DFT results

HfTi₂Se₆ (P3̄1m, No. 162), 2D sheet, layer number N = 1 | vdW-DF3-opt1 (remark: doubtful) | workfunction: 5.5 eV
NbV₅W₄(110) surface (P4/mmm, No. 123), film thickness 8.6 Å | HISS | workfunction: 5.0 eV
Co₃Pd, (0001)-oriented slab, roughly 8 Å in thickness, outermost Pd sites occupied by W | mTASK (remark: doubtful) | workfunction: 4.5 eV
Ba2Au2Sn (Immm), (100) surface, 9.5 Å film | PBEsol | workfunction: 2.9 eV
Fe₃PtNi₂(110) surface (P4/mmm, No. 123), film thickness 7.3 Å | PBEsol | workfunction: 4.9 eV
Y2PtTe (R3m), (11-20) surface, 12.4 Å film | HSE06 | workfunction: 3.3 eV
BaPd₂Sb₂, (100)-oriented slab, roughly 7 Å in thickness, outermost Pd sites occupied by Ni | HSE06 (remark: doubtful) | workfunction: 3.7 eV
Ti₄SiC₂S(112̄0) surface (P6̄m2, No. 187), film thickness 6.2 Å | HSEsol | workfunction: 3.3 eV